DFT results

When C2H2 on an otherwise clean Cu(111) surface (molecularly adsorbed at 1.14 per nm²) is calculated with RPBE (remark: the same calculation in r2SCAN+rVV10 missed its lab check), the adsorbate binding energy E_b (more negative = stronger binding) is -0.83 eV.
When Si2H6(ads) on Si-terminated t-MoSi2(112) (O precoverage = 7.3 nm⁻²) (1.24 nm² surface supercell) is calculated with optB88-vdW//rev-vdW-DF2 (remark: the same calculation in rev-vdW-DF2 missed its lab check on clean surfaces; the surface itself rearranges; the layer rearranges into a lower form than its reference; may include a further rebuilding of the surface), the adsorption energy ΔE_ads (exothermic negative) is -0.60 eV and the weakening of adsorption relative to the clean surface (positive if weaker) is -0.13 eV.
When ZrCl4 adsorbed on Cl-terminated Si(111), with one Cl on each top Si atom (molecularly adsorbed at 0.87 per nm²) is calculated with rev-vdW-DF2//r2SCAN+rVV10 (remark: not checked against measurements), the adsorbate binding energy E_b (more negative = stronger binding) is -0.30 eV.
When Al(NMe2)3 adsorbed on a free monolayer of MoS2 (molecularly adsorbed at 0.72 per nm²) is calculated with rev-vdW-DF2//r2SCAN+rVV10 (remark: not checked against measurements; counts from the monomer, though the vapour can be largely dimers), the adsorbate binding energy E_b (more negative = stronger binding) is -0.76 eV.
When NH3 on amorphous InGaZnO4 with 6.9 OH/nm² (molecularly adsorbed at 0.86 per nm²) is calculated with RPA+rSE@PBEsol//r2SCAN+rVV10 (remark: not checked against measurements; one small patch, and a learned potential made the glass; the surface is metastable, as it has a lower form), the adsorbate binding energy E_b (more negative = stronger binding) is -0.98 eV.
We ran HSE06-D3//r2SCAN+rVV10 on adsorbed C2H4 on the hydroxylated (-111) surface of monoclinic ZrO2, with 4.5 bridging OH groups per nm² (molecularly adsorbed at 0.75 per nm²) (remark: not checked against measurements) and found that its adsorbate binding energy E_b (more negative = stronger binding) is -0.62 eV.
When atomic F on O-precovered Mo(110) (6.2 O/nm²) (1.12 nm² surface supercell) is calculated with optB88-vdW//rev-vdW-DF2 (remark: the same calculation in rev-vdW-DF2 missed its lab check on clean surfaces), the adsorption energy ΔE_ads (exothermic negative) is -5.16 eV and the weakening of adsorption relative to the clean surface (positive if weaker) is 0.02 eV.
We ran r2SCAN+rVV10 on MeOH adsorbed on hydroxylated bixbyite Y2O3(111), with 3.1 bridging OH per nm² (molecularly adsorbed at 0.52 per nm²) (remark: not checked against measurements; a bond of the surface opens) and found that its adsorbate binding energy E_b (more negative = stronger binding) is -1.14 eV.
When [Al(NMe2)3]2 adsorbed on hydroxylated α-Al2O3(0001), with 15.3 bridging OH per nm² (molecularly adsorbed at 0.73 per nm²) is calculated with RPBE-D3//r2SCAN+rVV10 (remark: not checked against measurements), the adsorbate binding energy E_b (more negative = stronger binding) is -1.09 eV.
We ran RPBE//rev-vdW-DF2 on WOI4 adsorbed on Si-terminated tetragonal WSi2(112) (remark: the same calculation in rev-vdW-DF2 missed its lab check; the surface itself rearranges; some starts fell apart, so it may be short-lived) and found that its adsorption energy ΔE_ads (exothermic negative) is -1.88 eV and its formation energy taking W(s), HI(g), H2O(g) and H2(g) as the reference states is -2.95 eV.
We ran rev-vdW-DF2 on distorted cubic TaN(100), bare, with adsorbed SiH3(NiPr2) (molecularly adsorbed at 0.65 per nm²) (remark: the same calculation in r2SCAN+rVV10 missed its lab check; the thin slab distorts; the surface is metastable, as it has a lower form; at best metastable, as a reacted form is lower in r2SCAN+rVV10) and found that its adsorbate binding energy E_b (more negative = stronger binding) is -1.68 eV.
When Zr(MeCp)2Me(OMe) adsorbed on α-cristobalite SiO2(101) with 4.9 single silanols per nm² (coverage 0.61 per nm², intact) is calculated with HSE06-D3//r2SCAN+rVV10 (remark: the same calculation in r2SCAN+rVV10 missed its lab check), the adsorbate binding energy E_b (more negative = stronger binding) is -1.22 eV.
When Co(CO)3(NO) adsorbed on Ru(0001), with a full layer of H in fcc hollows (coverage 0.99 per nm², intact) is calculated with vdW-DF2 (remark: not checked against measurements; at best metastable, as a reacted form is lower in r2SCAN+rVV10), the adsorbate binding energy E_b (more negative = stronger binding) is -0.39 eV.
When AlCl3 adsorbed on GaN(10-10), with one F on each top Ga and one H on each top N (coverage 1.01 per nm², intact) is calculated with r2SCAN+rVV10 (remark: not checked against measurements; counts from the monomer, though the vapour can be largely dimers; at best metastable, as a reacted form is lower in r2SCAN+rVV10), the adsorbate binding energy E_b (more negative = stronger binding) is -1.68 eV.
When HCl on an otherwise clean Ir(111) surface (molecularly adsorbed at 0.98 per nm²) is calculated with r2SCAN+rVV10 (remark: this method missed its lab check; at best metastable, as a reacted form is lower in r2SCAN+rVV10), the adsorbate binding energy E_b (more negative = stronger binding) is -0.34 eV.
We ran rev-vdW-DF2 on Rh(acac)3 adsorbed on Rh(111) precovered with 10.2 Si per nm² (1.57 nm² cell, acac: acetylacetonate) (remark: this method missed its lab check on clean surfaces) and found that its adsorption energy ΔE_ads (exothermic negative) is -1.95 eV and its weakening of adsorption relative to the clean surface (positive if weaker) is 0.49 eV.
When HfCl4/diamond(111) with 1 ML of H atop the surface C atoms (molecularly adsorbed at 1.14 per nm²) is calculated with r2SCAN+rVV10 (remark: not checked against measurements), the adsorbate binding energy E_b (more negative = stronger binding) is -0.40 eV.
When ClF3 on the fully Si–H terminated 4H-SiC(0001) surface (molecularly adsorbed at 1.02 per nm²) is calculated with ωB97M-V//r2SCAN+rVV10 (remark: not checked against measurements; at best metastable, as a reacted form is lower in r2SCAN+rVV10), the adsorbate binding energy E_b (more negative = stronger binding) is -0.16 eV.
We ran r2SCAN+rVV10//rev-vdW-DF2 on atomic Cl adsorbed on Al/Ni-terminated NiAl(110) precovered with 8.5 Cl per nm² (0.94 nm² surface supercell) (remark: the same calculation in rev-vdW-DF2 missed its lab check on clean surfaces) and found that its adsorption energy ΔE_ads (exothermic negative) is -2.47 eV and its weakening of adsorption relative to the clean surface (positive if weaker) is 0.98 eV.
When adsorbed AlH3(N(CH3)3) on IrAl(110) with Al/Ir termination is calculated with r2SCAN+rVV10//rev-vdW-DF2 (remark: the same calculation in rev-vdW-DF2 missed its lab check), the adsorption energy ΔE_ads (exothermic negative) is -4.23 eV and the formation energy taking Al(s), CH4(g), NH3(g) and H2(g) as the reference states is -1.30 eV.
We ran r2SCAN+rVV10 on atomic F adsorbed on AlN(0001), with three F for every four top Al atoms (areal density of adsorbates: 1.00 nm⁻²) (remark: not checked against measurements; the slab has an unscreened polarization field; a bond of the surface opens) and found that its adsorbate binding energy E_b (more negative = stronger binding) is -3.07 eV and its adsorption energy relative to ½ F2 is -2.21 eV.
When PH3 adsorbate on a clean NiSi(010) substrate, space group Pnma (No. 62, standard setting), b shortest (molecularly adsorbed at 0.89 per nm²) is calculated with r2SCAN+rVV10 in VASP (remark: not checked against measurements; the thin slab distorts; the surface is metastable, as it has a lower form; at best metastable, as a reacted form is lower in r2SCAN+rVV10), the adsorbate binding energy E_b (more negative = stronger binding) is -1.29 eV.
When CO on bare TiN(111) (Ti termination) (molecularly adsorbed at 1.08 per nm²) is calculated with r2SCAN+rVV10 (remark: this method missed its lab check; the slab's magnetism is unchecked; the slab's magnetism is probably much exaggerated), the adsorbate binding energy E_b (more negative = stronger binding) is -3.35 eV.
We ran vdW-DF2 on EtOH adsorbed on W(110), with half a layer of O in threefold hollows (2×1) (coverage 0.88 per nm², intact) (remark: not checked against measurements) and found that its adsorbate binding energy E_b (more negative = stronger binding) is -0.68 eV.